Relaxed structures from a DFT study of the gas-phase ligand exchange Ti(CH3)Cl3 + SiH3N(CH3)2 → Ti(N(CH3)2)(CH3)Cl2 + SiH3Cl

They can include metastable forms and fragments. Learned potentials proposed many of the starting structures.

The reactants' complex (3 C, 3 Cl, 12 H, 1 N, 1 Si and 1 Ti atoms, singlet), relaxed in ωB97X-D3(BJ):
21
pbc="F F F"
Ti -0.593 -0.441 -1.258
C -1.425 -0.82 -3.089
H -2.484 -0.519 -3.06
H -1.339 -1.899 -3.293
H -0.888 -0.244 -3.859
Cl -1.084 1.719 -1.408
Cl -1.939 -1.78 -0.15
Cl 1.37 -1.261 -1.856
C 1.695 1.009 0.577
H 2.431 0.393 0.042
H 1.438 1.874 -0.051
H 2.158 1.372 1.514
N 0.481 0.21 0.851
C 0.851 -1.022 1.582
H 1.446 -0.786 2.482
H -0.054 -1.563 1.89
H 1.442 -1.68 0.928
Si -0.664 1.171 1.822
H -0.596 2.586 1.406
H -0.219 1.065 3.239
H -2.026 0.616 1.689
